Simulation summary

Compound & System & Method & Remark & Average Al–host bond length for Al in the second atomic layer [Å] & Average bond length between an Al atom in the sixth atomic layer and its host neighbors [Å] \\
\hline
clean strained Si(001)-(2×1), ε∥ = +3.0% & neutral Al atom on Si's site, 2.51 nm² cell & r2SCAN+rVV10 & a bare dimer is flat rather than buckled in some state; on this stretched face a flat dimer may be lower; the reference has a trapped carrier, so it depends on that one's depth & 2.49 & 2.45 \\